DFT results

Crystal & Case & Functional & Remark & Initial-state B 1s BE shift vs. pristine bulk (one atom, 1.4 Å from defect center) [eV] & Average change in boron 1s binding energy from its perfect-crystal value for 3 atoms 1.8 Å from the defect center (initial-state approximation) [eV] & Average change in boron 1s binding energy from its perfect-crystal value for 3 atoms 3.7 Å from the defect center (initial-state approximation) [eV] \\
\hline
c-BN & V$_{N}$-H$_{i}$ pair, charge 0 & r2SCAN & such values missed their lab check, which had only other elements & -2.34 & 0.14 & -0.26 \\